DFT results

rev-vdW-DF2 gives the surface reaction SiH₄_ad → SiH₃_ad + H_ad on Si-terminated NbSi₂(101̄2) in the presence of 6.5 coadsorbed Br per nm² (surface cell area 1.53 nm²) (remark: the surface itself rearranges) a d(Si–H) at the transition state for the bond being cleaved of 2.17 Å, an absolute value of the transition-state imaginary frequency, frozen slab of 477 cm^-1, a net Bader charge of the adsorbate at the transition state of -0.48 e and a ZPVE correction to the forward barrier height of -0.04 eV.
rev-vdW-DF2 gives the elementary step SiH₃N(CH₃)₂* → SiH₂N(CH₃)₂* + H* on NiSi(111) (Ni/Si termination, PF₃ precoverage 2.6 nm⁻²) (surface cell area 1.16 nm²) (remark: the saddle has no imaginary mode on a rigid slab; the layer rearranges into a higher form than its reference, and a lower one may exist) a d(Si–H) at the transition state for the bond being cleaved of 1.78 Å, a net Bader charge of the adsorbate at the transition state of -0.02 e and a ZPVE correction to the forward barrier height of -0.01 eV.